Calculated properties

| Crystal | System | Functional | Remark | Core-level Ti 2p3/2 binding energy (from the Fermi level, calibrated to one measured line) [eV] |
|---|---|---|---|---|
| TiN(111), with a full layer of O in the places of the next N, and H on one O in three | surface Ti atom (bonded to H and 3 O, and to 2 Cl and Mo of the adsorbate; 0.8 Å above the adsorbate-free surface's top heavy atom) beside intact adsorbed MoCl5, coverage 1.08 per nm² | r2SCAN ΔSCF on r2SCAN+rVV10 geometries | its lab check passed, but had no case like this; an idealized termination; may be in another magnetic state; its calibration, in a metal, may not carry over; a bond of the surface opens; may include a change of magnetic state | 454.89 |
| TiSi2(001) (Strukturbericht C54, clean surface) | surface Ti atom (bonded to 8 Si, and to F of the adsorbate; level with the adsorbate-free surface's top heavy atom) beside intact adsorbed HF, coverage = 0.64/nm2 | r2SCAN ΔSCF on r2SCAN+rVV10 geometries | its lab check passed, but had no case like this; the thin slab distorts; the surface is metastable, as it has a lower form; its calibration, in a metal, may not carry over | 454.00 |